DFT (LDA) predicts that MgGeO2 [Amm2] (remark: doubtful: it includes the strain energy of another functional's geometry) has an E_f of -1.98 eV/atom.